{"compound": "bare (110) face of NiAl", "system": "Cl atom (bonded to Zr, and to Al of the surface; one of 4 alike) of intact adsorbed ZrCl4, surface coverage 1.08 nm⁻²", "method": "r2SCAN ΔSCF on r2SCAN+rVV10 geometries", "remark": "its lab check passed, but had no case like this", "Cl 2p3/2 core-level binding energy relative to EF (calibrated against one experimental peak) [eV]": 198.75}
{"compound": "NO adsorbate on the Al/Rh-terminated RhAl(110) facet", "method": "detailed balance with unit sticking on r2SCAN+rVV10//rev-vdW-DF2", "remark": "the same calculation in rev-vdW-DF2 missed its lab check on binding energies", "log10 of the thermal desorption rate constant k_des in s⁻¹ at 200 °C": -0.7, "log10 of the thermal desorption rate constant k_des in s⁻¹ at 300 °C": 2.2, "log10 of the thermal desorption rate constant k_des in s⁻¹ at 400 °C": 4.3}